At the r²SCAN level, Ti15TaN16S8 (P3m1) shows a magnetic moment of 0.00 μB per atom. According to r²SCAN, ordered TiGe0.5Si1.5 (Pmmn) has a magnetic moment of 0.00 μB per atom. According to r²SCAN, WMn5Al6Si6 (P4mm) has a magnetic moment of 0.00 μB per atom. According to PBEsol+DMFT at 600 K with a fixed double counting, paramagnetic, Fe3Sn (Pm-3m) (double counting: fixed, bands: pbesol, kelvin: 600) has a band gap of the paramagnetic state from DMFT of 0.0 eV, a max. long-lived local moment m_z (DMFT, PM phase) of 1.96 μ_B and a highest DMFT-calculated instantaneous local moment along the quantization axis of 2.41 μ_B. At the r²SCAN level, Ca3N2 (P63/mmc) shows a magnetic moment of 0.00 μB per atom. According to r2SCAN+rVV10, Pt2TeSe4 (C2/m) has a magnetic moment of 0.00 μB per atom. At the r2SCAN+rVV10 level, Sb2SiS5 (C2/c) shows a V/N of 25.2 Å^3/atom. According to r²SCAN, Th3P4-type Sm3S4(1 0 0) surface has a specific surface energy of 0.72 J/m^2.